reaction RuO2I2(g) + e⁻ → RuO2I(g) + I⁻(g) by CCSD(T)//ωB97X-D3(BJ) (remark: not checked against measurements; some of this molecule's thresholds have a large triples correction) => thermochemical threshold energy at 0 K -1.37 eV
electron-induced heterolytic cleavage BrCN → CBr⁻ + N⁺ in the gas phase, parent molecule: cyanogen bromide by ωB97M-V//ωB97X-D3(BJ) (remark: not checked against measurements) => thermochemical threshold energy at 0 K 21.17 eV
the gas-phase dissociative electron attachment e⁻ + Zr(NH2)3 → Zr(NH2)2⁻ + NH2 by PBE0-D3(BJ)//ωB97X-D3(BJ) (remark: not checked against measurements) => thermochemical threshold energy at 0 K 3.99 eV
gas-phase dissociative ionization e⁻ + SiH2(NMe2) → SiH2 + NMe2⁺ + 2 e⁻ by ωB97M-V//ωB97X-D3(BJ) (remark: not checked against measurements; a ground state's spin is unsure; the ion is taken intact, though it has a lower isomer) => thermochemical threshold energy at 0 K 11.68 eV
IrH(CO)3⁺ + CO + 2e⁻ channel in electron ionization of gas-phase IrH(CO)4 by ωB97M-V//ωB97X-D3(BJ) (remark: not checked against measurements; far from the other functionals) => thermochemical threshold energy at 0 K 9.46 eV
dissociative electron capture by gaseous SnI3 to give SnI2⁻ and atomic iodine by ωB97M-V//ωB97X-D3(BJ) (remark: not checked against measurements) => thermochemical threshold energy at 0 K -0.99 eV
LaCl2(C2H4)⁺ + Cl + 2e⁻ channel in electron ionization of gaseous LaCl3(C2H4) by CCSD(T)//ωB97X-D3(BJ) (remark: not checked against measurements) => thermochemical threshold energy at 0 K 10.90 eV
the gas-phase dissociative ionization e⁻ + [AlBr3]2 → AlBr3⁺ + AlBr3 + 2 e⁻ by CCSD(T)//ωB97X-D3(BJ) (remark: not checked against measurements) => thermochemical threshold energy at 0 K 11.72 eV
the gas-phase dissociative ionization e⁻ + RuO2Cl2 → RuOCl2⁺ + O + 2 e⁻ by PBE0-D3(BJ)//ωB97X-D3(BJ) (remark: not checked against measurements) => thermochemical threshold energy at 0 K 13.36 eV
gas-phase ion-pair formation e⁻ + Hf(NH2)(NMe2) → Hf(NH2)⁺ + NMe2⁻ + e⁻ by CCSD(T)//ωB97X-D3(BJ) (remark: not checked against measurements) => thermochemical threshold energy at 0 K 9.85 eV
gas-phase ion-pair formation e⁻ + 1-C6H12 → CH3CH2CHCH2CHCH2⁺ + H⁻ + e⁻, parent molecule: 1-hexene by B2GP-PLYP-D3(BJ)//ωB97X-D3(BJ) (remark: not checked against measurements) => thermochemical threshold energy at 0 K 10.27 eV
Si(OH)2⁺ + Cl + 2e⁻ channel in electron ionization of gaseous SiCl(OH)2 by ωB97M-V//ωB97X-D3(BJ) (remark: not checked against measurements) => thermochemical threshold energy at 0 K 11.70 eV
the gas-phase ion-pair formation e⁻ + SiH(NSi2H6) → SiH⁻ + NSi2H6⁺ (rearranged) + e⁻ by CCSD(T)//ωB97X-D3(BJ) (remark: not checked against measurements) => thermochemical threshold energy at 0 K 9.20 eV
gas-phase dissociative electron attachment e⁻ + BHMe2 → BMe2 + H⁻ by B2GP-PLYP-D3(BJ)//ωB97X-D3(BJ) (remark: not checked against measurements) => thermochemical threshold energy at 0 K 3.83 eV
gas-phase dissociative electron attachment e⁻ + W(O)Me2 → WMe2 + O⁻ by PBE0-D3(BJ)//ωB97X-D3(BJ) (remark: not checked against measurements; a ground state's spin is unsure) => thermochemical threshold energy at 0 K 6.09 eV
the gas-phase ion-pair formation e⁻ + AlH(OSiH3) → Al(OSiH3)⁺ + H⁻ + e⁻ by PBE0-D3(BJ)//ωB97X-D3(BJ) (remark: not checked against measurements) => thermochemical threshold energy at 0 K 9.70 eV
reaction FeBr2(CO)(g) + e⁻ → FeBr2⁻(g) + CO⁺(g) + e⁻ by CCSD(T)//ωB97X-D3(BJ) (remark: not checked against measurements) => thermochemical threshold energy at 0 K 12.45 eV
the gas-phase dissociative ionization e⁻ + SbHF → SbH⁺ + F + 2 e⁻ by ωB97M-V//ωB97X-D3(BJ) (remark: not checked against measurements) => thermochemical threshold energy at 0 K 12.79 eV
gas-phase DEA channel ScCl2(SH) + e⁻ → ScCl2 + SH⁻ by ωB97M-V//ωB97X-D3(BJ) (remark: not checked against measurements; unsure, as CCSD(T) disagrees) => thermochemical threshold energy at 0 K 1.60 eV
the gas-phase dissociative ionization e⁻ + OsO2Cl2 → OsO2Cl + Cl⁺ + 2 e⁻ by PBE0-D3(BJ)//ωB97X-D3(BJ) (remark: not checked against measurements) => thermochemical threshold energy at 0 K 15.52 eV
gas-phase dissociative electron attachment e⁻ + ScCl3(SMe2) → ScCl3⁻ + Me2S by PBE0-D3(BJ)//ωB97X-D3(BJ) (remark: not checked against measurements) => thermochemical threshold energy at 0 K -0.48 eV
gas-phase DEA channel CF3OCF3 + e⁻ → CF3O + CF3⁻, parent molecule: bis(trifluoromethyl) ether by PBE0-D3(BJ)//ωB97X-D3(BJ) (remark: not checked against measurements) => thermochemical threshold energy at 0 K 2.81 eV
gas-phase dissociative electron attachment e⁻ + GeH3(NEtMe) → GeH2(NEtMe) + H⁻ by PBE0-D3(BJ)//ωB97X-D3(BJ) (remark: not checked against measurements) => thermochemical threshold energy at 0 K 2.60 eV
gas-phase dissociative ionization e⁻ + InMe(SiH3) → In(SiH3)⁺ + CH3 + 2 e⁻ by CCSD(T)//ωB97X-D3(BJ) (remark: not checked against measurements) => thermochemical threshold energy at 0 K 8.38 eV
the gas-phase dissociative ionization e⁻ + InBr2I → InBrI⁺ + Br + 2 e⁻ by CCSD(T)//ωB97X-D3(BJ) (remark: not checked against measurements) => thermochemical threshold energy at 0 K 10.71 eV
gas-phase dissociative electron attachment e⁻ + V(NMe2)3 → V(NMe2)2⁻ + NMe2 by B2GP-PLYP-D3(BJ)//ωB97X-D3(BJ) (remark: not checked against measurements; a ground state's spin is unsure) => thermochemical threshold energy at 0 K 2.91 eV
dissociative attachment (e + TeCl → Te + Cl⁻, gas phase) by ωB97M-V//ωB97X-D3(BJ) (remark: not checked against measurements) => thermochemical threshold energy at 0 K -0.93 eV
gas-phase dissociative electron attachment e⁻ + ZnEtCl → ZnCl⁻ + C2H5 by B2GP-PLYP-D3(BJ)//ωB97X-D3(BJ) (remark: not checked against measurements) => thermochemical threshold energy at 0 K 0.79 eV
gas-phase dissociative ionization e⁻ + Ge(SiMe3)Cl3 → GeCl3 + SiMe3⁺ + 2 e⁻ by PBE0-D3(BJ)//ωB97X-D3(BJ) (remark: not checked against measurements) => thermochemical threshold energy at 0 K 9.56 eV
the gas-phase dissociative ionization e⁻ + HfCp2(OMe) → HfCp(OMe) + Cp⁺ + 2 e⁻ by r²SCAN-D4//ωB97X-D3(BJ) (remark: not checked against measurements) => thermochemical threshold energy at 0 K 12.57 eV
gas-phase ion-pair formation e⁻ + GaBr3(NCMe) → GaBr2(NCMe)⁺ + Br⁻ + e⁻, NCMe: acetonitrile by r²SCAN-D4//ωB97X-D3(BJ) (remark: not checked against measurements) => thermochemical threshold energy at 0 K 6.68 eV
the gas-phase dissociative ionization e⁻ + MoBr4 → MoBr3⁺ + Br + 2 e⁻ by ωB97M-V//ωB97X-D3(BJ) (remark: not checked against measurements) => thermochemical threshold energy at 0 K 11.48 eV